## perovskite SrTiO3 with 6 Ti replaced by Zr in a supercell of 8 formula units, one quasi-random cell, stress-free, space group P21, pseudocubic axes a ≤ b ≤ c, single domain at 0 K and fixed strain
r2SCAN+rVV10 with PBEsol's Born charges and ε∞ results
remark: this method missed its lab check; the cell is polar, so this may be a frozen ferroelectric's response; omits the quantum motion that keeps real SrTiO3 non-polar
directionally averaged static relative permittivity ε_r: 45.8
static dielectric tensor component ε_aa: 53.5
static relative permittivity along the b axis: 48.6
c-axis static dielectric constant: 35.3

## polar orthorhombic (Pca21) HfO2 with Er on 6.25% of the cation sites and compensating vacancies on 1.56% of the O sites, (001) film at -2% biaxial strain, one quasi-random Hf30Er2O63 cell
PBEsol results
remark: not checked against measurements
one third of the trace of the static dielectric tensor at fixed strain: 20.8
ε_⊥ (static, normal to the film plane, fixed strain): 22.2
mean high-frequency relative permittivity: 5.09
static dielectric constant along the long a axis at fixed strain: 18.4
b-axis static k value at fixed strain: 21.9
polar-axis (c) static dielectric constant, strain-clamped: 22.2

## tetragonal (P42/nmc) ZrO2 with Lu on 3.12% of the cation sites and Nb on 3.12% of the cation sites, stress-free, one quasi-random Zr30LuNbO64 cell
HSE06 results
remark: the same calculation in r2SCAN+rVV10 missed its lab check
one third of the trace of the static dielectric tensor at fixed strain: 52.4
smallest principal component of the clamped static dielectric tensor: 18.9
intermediate principal static dielectric constant at constant strain: 67.4
largest eigenvalue of the static dielectric tensor at fixed strain: 70.8

## HfO2 in the monoclinic P21/c phase with cation-site fractions of 12.5% La and 6.25% Ge and a compensating O-site vacancy fraction of 3.12%, stress-free, one quasi-random Hf26La4Ge2O62 cell
PBEsol results
one third of the trace of the static dielectric tensor at fixed strain: 20.5
smallest principal component of the clamped static dielectric tensor: 16.8
intermediate principal static dielectric constant at constant strain: 21.4
largest eigenvalue of the static dielectric tensor at fixed strain: 23.5